formula; space group; functional; Fermi-level density of states [per eV per atom]
Ba₂PdSe; Cmcm; r²SCAN+rVV10; 0.096
YAu6In; Pmm2; r2SCAN; 0.32